Calculations on the Ca$_5$Pd$_2$In (110) surface (space group I4/mcm) (outermost layer a half layer of Ca$_4$Pd$_2$, subsurface Pd) with r2SCAN meta-GGA yield a surface energy of 0.8 J/m2.
Calculations on the TiNb$_5$C$_5$ (001) surface (space group C2/m) (outermost layer a half layer of Nb, subsurface NbC) with r2SCAN meta-GGA yield a surface energy of 2.7 J/m2.
Calculations on the (111) surface of TiSn2O4 (space group P42/mbc) (ending in O over O (out of SnO), Sn (out of SnO) and Sn) with r2SCAN meta-GGA yield a surface energy of 0.6 J/m2.
With r2SCAN meta-GGA, we obtain for the YRhPtSi$_2$ (100) surface (space group P4/nmm) (outermost layer YRhPtSi$_2$, subsurface YRhPtSi$_2$) a surface energy of 1.8 J/m2.